DFT results

At the DFT (PBEsol) level, Sc on Ti's site in C54 TiSi2 (Fddd) (remark: not checked against measurements) shows an Ω_rel of 6.3 Å3, a dE_f/dε for biaxial strain in the (001) plane, tension positive of -86 meV/% and a ∂E_form/∂ε for [100] uniaxial loading with free lateral relaxation, tensile strain positive of -38 meV/%.
At the DFT (PBEsol) level, an Al interstitial (Alᵢ) in rutile germanium dioxide (P4₂/mnm) (most stable configuration on the diffusion path) (remark: not checked against measurements) shows a relaxation volume for q = +3, EF at the VBM of 16.7 Å3 and a relaxation volume ΔV_rel of the +3 charge state, Fermi energy at the conduction band edge of 41.4 Å3.
According to DFT (r2SCAN), off-center O_Si in hafnium disilicide (Cmcm) (Si (4c), 1NN: Si, 2.58 Å) has a relaxation volume in a 216-site supercell of 1.1 Å3, a shortest defect–Si distance of 1.68 Å, a distance of the O defect atom from the centre of its site of 1.01 Å and a Bader charge of the O defect atom of -1.53 e.
At the hybrid DFT (HSE06) level, the vacancy-vacancy pair (VO–VO) in monoclinic hafnium oxide (P2₁/c) (lowest-energy structure taken separately for each charge) (remark: not checked against measurements) shows a relaxation volume for q = -1, EF at the VBM of -2.2 Å3 and a relaxation volume ΔV_rel of the -1 charge state, Fermi energy at the conduction band edge of -2.2 Å3.